Calculated properties

Task: estimate the PBE result for tungsten(IV) oxide (WO₂) in P2₁/c.
Answer: density of states N(E) averaged over approximately E_F ± 0.4 eV 0.233 states/eV per atom

Q: What does PET-OMAD-S (machine-learned potential) give for gallium on the tin site (GaSn) (site 1 of 3) in ordered Sn₀.₃₁₂₅Ge₀.₆₈₇₅ in Pmm2 (1 of 10 replaced)?
A: The substitutional energy is -0.09 eV.

Task: estimate the RPBE result for a (100) film of Ti2Mo3 (about 13 Å thick ({211} on the underlying cubic axes), with Ta for the outermost Ti) (remark: doubtful).
Answer: density of states N(E) averaged over approximately E_F ± 0.2 eV 0.840 states/eV per atom

Q: What does SevenNet-l3i5 (machine-learned potential) give for ordered Cd₀.₅Zn₀.₅O in R3m?
A: The C44 is 19.55 GPa, the ν_VRH is 0.396, the longitudinal acoustic velocity (polycrystalline average) is 4.920 km s⁻¹, the polycrystalline transverse sound velocity is 2.041 km s⁻¹ and the elastic Debye temperature θ_D is 281.0 K.

Task: estimate the r²SCAN result for a two-dimensional (2D) nanosheet of titanium(IV) telluride (TiTe₂) in R3m (4 layers thick) (remark: doubtful).
Answer: density of states N(E) averaged over approximately E_F ± 0.2 eV 0.272 states/eV per atom

Q: What does PBEsol give for a neutral vacancy on the antimony sublattice (VSb) (next to 3 Al and 1 Ga) in AlGa₂PSb₂ in P3m1 (24-atom supercell)?
A: The density of states N(E) averaged over approximately E_F ± 0.4 eV is 0.174 states/eV per atom.

Task: estimate the revPBE result for a (112̄0)-oriented surface of ordered GaP₀.₅As₀.₅ in P3m1 (7.8 Å thick) (remark: doubtful: it includes the strain energy of another functional's geometry).
Answer: surface energy 0.47 J m⁻²

Q: What does revPBE give for cadmium on the nickel site (CdNi) (site 1 of 3) in CaHfNi₁₀ in P6/mmm (x_Cd = 10%)?
A: The density of states N(E) averaged over approximately E_F ± 0.4 eV is 0.991 states/eV per atom, the spin polarization near E_F is -18.56 % and the maximum local spin moment is 0.241 Bohr magnetons.

Q: What does PBEsol give for P₂Pb₂S₇ in C2?
A: The volume per atom is 23.9 Å³/atom.

Task: estimate the r2SCAN+D3(BJ) result for a sheet of ZrSn2S6 in C2/m (1 layer).
Answer: hole effective mass (harmonic mean over directions) 0.406 m₀

Q: What does LDA give for AlHf₂Zr in Pmm2 (remark: doubtful: it includes the strain energy of another functional's geometry)?
A: The E_f is -0.16 eV per atom.

Task: estimate the MACE-MPA-0 (machine-learned potential) result for a (101)-oriented surface of NbRu₅Ti₄ in P4/m (11.2 Å thick).
Answer: surface energy 2.55 J m⁻²

Task: estimate the MACE-MPA-0 (machine-learned potential) result for a neutral vacancy on the nitrogen sublattice (VN) in ordered Ta₀.₅Nb₀.₅N in P6̄m2 (36-atom host supercell, chemical potentials taken from the elemental phases).
Answer: formation enthalpy 1.83 eV

Task: estimate the PBEsol result for phosphorus on the sulfur site (PS) in a sheet of indium(II) sulfide (InS) (x_P = 25%) (remark: doubtful).
Answer: net spin magnetic moment per cell 0.361 Bohr magnetons and maximum local spin moment 0.067 Bohr magnetons

Task: estimate the r²SCAN result for the (11-20) surface of GaInO3 in R3c (7.9 Å film).
Answer: surface energy 1.42 J m⁻²

Task: estimate the PBE result for O₁₂Si₃Ti₂Zr in P1.
Answer: mass density 2.505 g cm⁻³, ⟨d_NN⟩ 1.696 Å, lattice parameter along the a axis 5.485 Å, b lattice parameter 5.954 Å, cell length c 9.410 Å and average distance between Ti and its 4 nearest neighbours 1.820 Å